amorphous HfO2 with 6.7 OH per 100 Å² of surface, methoxo(methyl)bis(methylcyclopentadienyl)hafnium adsorbed on a full inhibitor layer of butylphosphonic acid (bound by BuPO3H2 + OH* → PC4H10O3* + H2O; 3.3 per nm²), 1.19 nm² periodic slab model | transition-state theory on HSE06-D3(BJ)//r2SCAN+rVV10 (remark: not checked against measurements; one patch of a glass that a learned potential made; with estimated vibrations) | Arrhenius parameter Ea of molecular desorption at 250 °C: 0.81 eV | log10[k_des,mol (s⁻¹)] at 150 °C: 9.0 | log10[k_des,mol (s⁻¹)] at 250 °C: 10.9 | log10[k_des,mol (s⁻¹)] at 350 °C: 12.2
methylated amorphous SiO2 as a model for SiOCH, with 2.8 Si–CH3 nm⁻² and 1.4 OH nm⁻², (diisopropylamino)silane adsorbed, 1.45 nm² periodic slab model | transition-state theory on optB88-vdW//r2SCAN+rVV10 (remark: not checked against measurements; one patch of a glass that a learned potential made; the slab may have a lower form) | Arrhenius parameter Ea of molecular desorption at 250 °C: 0.85 eV | log10[k_des,mol (s⁻¹)] at 150 °C: 8.6 | log10[k_des,mol (s⁻¹)] at 250 °C: 10.5 | log10[k_des,mol (s⁻¹)] at 350 °C: 11.8 | log10[k_des,mol (s⁻¹)] at 450 °C: 12.8
bare W(110), MoO2Cl2 adsorbed on a full inhibitor layer of acetylacetone (enol) (bound by Hacac → C5H7O2* + ½ H2; 2.7 per nm²), less one molecule per cell,, 1.48 nm² cell | transition-state theory on rev-vdW-DF2//r2SCAN+rVV10 (remark: not checked against measurements; its electronic state is in doubt; with estimated vibrations) | Arrhenius parameter Ea of molecular desorption at 400 °C: 4.82 eV | log10[k_des,mol (s⁻¹)] at 250 °C: -28.5 | log10[k_des,mol (s⁻¹)] at 400 °C: -18.1 | log10[k_des,mol (s⁻¹)] at 550 °C: -11.5
amorphous Si3N4 with 4.3 NH2 and 4.3 NH per nm², MoO2Cl2 adsorbed on a full inhibitor layer of pinacolborane (bound by HBpin + H* → BC6H12O2* + H2; 1.7 per nm²), less one molecule per cell,, 1.16 nm² cell | transition-state theory on optB88-vdW//r2SCAN+rVV10 (remark: not checked against measurements; one patch of a glass that a learned potential made; the slab has a lower form; with estimated vibrations) | Arrhenius parameter Ea of molecular desorption at 400 °C: 1.54 eV | log10[k_des,mol (s⁻¹)] at 250 °C: 2.7 | log10[k_des,mol (s⁻¹)] at 400 °C: 6.0 | log10[k_des,mol (s⁻¹)] at 550 °C: 8.1
clean ruthenium (0001) surface, pentakis(dimethylamido)tantalum adsorbed on a full inhibitor layer of aniline (bound by aniline → C6H6N* + ½ H2; 1.9 per nm²), less one molecule per cell,, 1.57 nm² periodic slab model | transition-state theory on rev-vdW-DF2//r2SCAN+rVV10 (remark: not checked against measurements; with estimated vibrations) | Arrhenius parameter Ea of molecular desorption at 250 °C: 0.96 eV | log10[k_des,mol (s⁻¹)] at 150 °C: 8.2 | log10[k_des,mol (s⁻¹)] at 250 °C: 10.4 | log10[k_des,mol (s⁻¹)] at 350 °C: 11.8
bare Mo(110), dicarbonyl(methylcyclopentadienyl)(nitrosyl)molybdenum adsorbed, 1.12 nm² cell | transition-state theory on rev-vdW-DF2//r2SCAN+rVV10 (remark: this method missed its lab check on desorption; the adsorbed molecule has a nearly broken bond) | Arrhenius parameter Ea of molecular desorption at 250 °C: 6.18 eV | log10[k_des,mol (s⁻¹)] at 150 °C: -52.1 | log10[k_des,mol (s⁻¹)] at 250 °C: -38.0 | log10[k_des,mol (s⁻¹)] at 350 °C: -28.5 | log10[k_des,mol (s⁻¹)] at 450 °C: -21.6
amorphous Al2O3 with 7.2 OH per 100 Å² of surface, MoCl5 adsorbed on a full inhibitor layer of acetylacetone (enol) (bound by Hacac + OH* → C5H7O2* + H2O; 3.6 per nm²), less one molecule per cell,, 1.11 nm² periodic slab model | transition-state theory on rev-vdW-DF2//r2SCAN+rVV10 (remark: not checked against measurements; a better pose may have been missed; one patch of a glass that a learned potential made; the adsorbed precursor has a lower state, perhaps behind a barrier; the slab has a lower form; with estimated vibrations) | Arrhenius parameter Ea of molecular desorption at 400 °C: 0.48 eV | log10[k_des,mol (s⁻¹)] at 250 °C: 11.9 | log10[k_des,mol (s⁻¹)] at 400 °C: 13.0